First-principles data

compound  symmetry  method  result
AlNb₂N₃  No. 166  DFT (r2SCAN)  theoretical density 7.15 g/cm³; atomization energy per atom 6.50 eV atom⁻¹; total DOS at the Fermi energy 0.009 per eV per atom
HfGe₂N₄  No. 62  DFT (r2SCAN)  mean atomic volume 13.1 Å³ per atom
LaRuB  Pnma  DFT (r2SCAN)  magnetic moment per atom 0.00 Bohr magnetons per atom
Zr2FeNi  Pmma  DFT (r2SCAN)  bulk elastic modulus 126 GPa